First-principles data

According to rev-vdW-DF2, a single carbon solute atom on a substitutional site 3.0 Å below the (100) surface of molybdenum (off-site relaxation of C) (remark: this method missed its lab check on pure metals) has a substitution energy E_subst with CH4 gas minus 2 H2 as the C source and solid Mo as the Mo sink of 3.45 eV and a segregation energy relative to the equivalent site 4.6 Å below the surface (negative if this site is favored) of -0.17 eV.

According to r2SCAN+rVV10 on rescaled rev-vdW-DF2 geometries, substitutional Ge on one Sc site 2.6 Å below the Sc-terminated ScSi(010) surface (axes c < a < b) (remark: the same calculation in rev-vdW-DF2 missed its lab check on pure metals; run without spin, though it may be magnetic) has a substitution energy of Ge for Sc relative to bulk Ge and bulk Sc of 3.34 eV.

At the BEEF-vdW on rescaled rev-vdW-DF2 geometries level, W substituting for one Ru atom at a depth of 4.2 Å in Ru/Si-terminated RuSi(110) (CsCl structure) (remark: the same calculation in rev-vdW-DF2 missed its lab check on pure metals) shows a substitution energy of W for Ru relative to bulk W and bulk Ru of 1.79 eV.

At the r2SCAN+rVV10 on rescaled rev-vdW-DF2 geometries level, the C54-TiSi2(111) slab with one Ru atom substituted at the Ti site 4.7 Å below its Si-terminated surface (cell edges a₀ < b₀ < c₀) (remark: the same calculation in rev-vdW-DF2 missed its lab check on pure metals; the clean surface is partly reconstructed) shows a substitution energy of Ru for Ti relative to bulk Ru and bulk Ti of 0.71 eV.

According to r2SCAN+rVV10 on rescaled rev-vdW-DF2 geometries, N in place of one Si atom 2.5 Å below the Ni/Si-terminated NiSi(111) surface (axes b < a < c) (remark: the same calculation in rev-vdW-DF2 missed its lab check on pure metals; metastable, as the impurity lies lower away from the site) has a formation energy of substitutional N at the Si site relative to NH3(g) − 3/2 H2(g) and Si(s) of 3.91 eV and a segregation energy relative to the equivalent site 4.9 Å below the surface (negative if this site is favored) of -0.13 eV.

According to rev-vdW-DF2, Sn-doped Ru(0001) (one substitutional Sn in the topmost layer) (remark: this method missed its lab check on pure metals) has a substitution energy referenced to solid α-Sn and solid Ru of -1.78 eV and a segregation energy relative to the equivalent site 4.2 Å below the surface (negative if this site is favored) of -2.59 eV.

At the rev-vdW-DF2 level, I in place of one Mo atom 0.1 Å below the Mo/Si-terminated tetragonal MoSi2(110) surface (I relaxes off the site) (remark: this method missed its lab check on pure metals; metastable, as the impurity lies lower away from the site) shows a ΔE for host + HI(g) → host with I replacing one Mo + ½ H2(g) + Mo(s) of 0.10 eV and a segregation energy relative to the equivalent site 4.6 Å below the surface (negative if this site is favored) of -7.48 eV.

At the rev-vdW-DF2 level, substitutional Sn at the Mo site 1.5 Å below the Si-terminated Mo3Si(110) surface (off-site relaxation of Sn) (remark: this method missed its lab check on pure metals) shows a substitution energy referenced to solid α-Sn and solid Mo of 1.15 eV and a segregation energy relative to the equivalent site 4.1 Å below the surface (negative if this site is favored) of -1.70 eV.

According to RPBE on rescaled rev-vdW-DF2 geometries, one Ge atom filling a single Co vacancy 0.2 Å beneath the Al/Co-terminated (110) facet of CoAl (remark: the same calculation in rev-vdW-DF2 missed its lab check on pure metals) has a substitution energy of Ge for Co relative to solid Ge and ferromagnetic bulk Co of 0.21 eV and a segregation energy relative to the equivalent site 4.1 Å below the surface (negative if this site is favored) of -2.41 eV.

At the RPBE on rescaled rev-vdW-DF2 geometries level, As in place of one Cu atom 3.7 Å below the Cu(110) surface (remark: the same calculation in rev-vdW-DF2 missed its lab check on pure metals) shows a formation energy of substitutional As at the Cu site relative to AsH3(g) − 3/2 H2(g) and Cu(s) of -0.07 eV.

At the RPBE on r2SCAN geometries level, K at an Ti site in a-Ti42C17N41 (site-averaged) (remark: not checked against measurements; a learned potential made the glass) shows a substitutional energy with respect to bulk potassium and bulk titanium of 5.29 eV.

According to r2SCAN+rVV10 on rescaled rev-vdW-DF2 geometries, substitutional Cl on one Si site 2.7 Å below the Si-terminated IrSi(011) surface (b < a < c setting) (remark: the same calculation in rev-vdW-DF2 missed its lab check on pure metals; a whole plane shifted sideways, so it may depend on the slab's size) has a ΔE for host + HCl(g) → host with Cl replacing one Si + ½ H2(g) + Si(s) of 5.00 eV.

At the r2SCAN+rVV10 on rescaled rev-vdW-DF2 geometries level, Ta in place of one Pd atom 4.5 Å below the Pd(111) surface (remark: the same calculation in rev-vdW-DF2 missed its lab check on pure metals) shows a substitution energy of Ta for Pd relative to bulk Ta and bulk Pd of -3.24 eV.

At the r2SCAN+rVV10 on rescaled rev-vdW-DF2 geometries level, Pt-doped Rh(100) (one substitutional Pt in the topmost layer) (remark: the same calculation in rev-vdW-DF2 missed its lab check on pure metals) shows a substitution energy of Pt for Rh relative to bulk Pt and bulk Rh of -0.43 eV and a segregation energy relative to the equivalent site 3.7 Å below the surface (negative if this site is favored) of -0.35 eV.

At the r2SCAN+rVV10 on rescaled rev-vdW-DF2 geometries level, Ga in place of one Al atom 4.0 Å below the Al-terminated Al3Ti(110) surface (remark: the same calculation in rev-vdW-DF2 missed its lab check on pure metals) shows a formation energy of substitutional Ga at the Al site relative to GaH3(g) − 3/2 H2(g) and Al(s) of -1.62 eV.

According to RPBE on rescaled rev-vdW-DF2 geometries, the Si-terminated (112) slab of tetragonal WSi2 with As substituted at one Si site 2.5 Å below the surface (remark: the same calculation in rev-vdW-DF2 missed its lab check on pure metals) has a formation energy of substitutional As at the Si site relative to AsH3(g) − 3/2 H2(g) and Si(s) of 0.55 eV and a segregation energy relative to the equivalent site 4.4 Å below the surface (negative if this site is favored) of 0.10 eV.

At the RPBE on rescaled rev-vdW-DF2 geometries level, substitutional S at the Ni site 3.8 Å below the Si-terminated NiSi2(111) surface (off-site relaxation of S) (remark: the same calculation in rev-vdW-DF2 missed its lab check on pure metals) shows a substitution energy E_sub with μ_S = E(H2S) − E(H2) in the gas phase and μ_Ni from FM bulk Ni of 4.17 eV.

According to BEEF-vdW on rescaled rev-vdW-DF2 geometries, the S_Al defect in the topmost plane of the Al-terminated (110) surface of Al3Ta (remark: the same calculation in rev-vdW-DF2 missed its lab check on pure metals) has an E_sub (S from H2S(g) − H2(g), Al to Al(s)) of -0.09 eV and a segregation energy relative to the equivalent site 5.3 Å below the surface (negative if this site is favored) of -1.95 eV.

At the BEEF-vdW on rescaled rev-vdW-DF2 geometries level, B filling a single Ni vacancy 4.4 Å beneath the δ-Ni2Si(100) surface with Ni termination (b < a < c setting) (remark: the same calculation in rev-vdW-DF2 missed its lab check on pure metals; the clean slab may be magnetic) shows a substitution energy ΔE_sub (B source: BH3 gas minus 3/2 H2, Ni sink: bulk ferromagnetic Ni) of 1.81 eV.

According to rev-vdW-DF2, substitutional Mo on one Si site 5.3 Å below the Si-terminated ZrSi2(021) surface (axes c < a < b, Mo relaxes off the site) (remark: this method missed its lab check on pure metals) has a substitution energy of Mo for Si relative to bulk Mo and bulk Si of 2.78 eV.

At the RPBE on rescaled rev-vdW-DF2 geometries level, Hf-doped W(100) (one substitutional Hf in the topmost layer) (remark: the same calculation in rev-vdW-DF2 missed its lab check on pure metals) shows a substitution energy of Hf for W relative to bulk Hf and bulk W of -1.41 eV and a segregation energy relative to the equivalent site 4.6 Å below the surface (negative if this site is favored) of -1.65 eV.

According to r2SCAN+rVV10 on rescaled rev-vdW-DF2 geometries, O in place of one Rh atom 0.2 Å below the Al/Rh-terminated RhAl(110) surface (O relaxes off the site) (remark: the same calculation in rev-vdW-DF2 missed its lab check on pure metals; metastable, as the impurity lies lower away from the site) has an E_sub (O from H2O(g) − H2(g), Rh to Rh(s)) of 1.75 eV.

According to BEEF-vdW on rescaled rev-vdW-DF2 geometries, substitutional Cl at the Al site 2.1 Å below the Al/Ni-terminated NiAl(110) surface (remark: the same calculation in rev-vdW-DF2 missed its lab check on pure metals) has a ΔE for host + HCl(g) → host with Cl replacing one Al + ½ H2(g) + Al(s) of 4.43 eV and a segregation energy relative to the equivalent site 4.2 Å below the surface (negative if this site is favored) of -0.12 eV.

At the rev-vdW-DF2 level, a substitutional indium impurity on a host site 2.2 Å below the stepped (211) face of iridium (remark: this method missed its lab check on pure metals) shows a formation energy of substitutional In at the Ir site relative to InH3(g) − 3/2 H2(g) and Ir(s) of -1.69 eV and a segregation energy relative to the equivalent site 4.6 Å below the surface (negative if this site is favored) of -0.42 eV.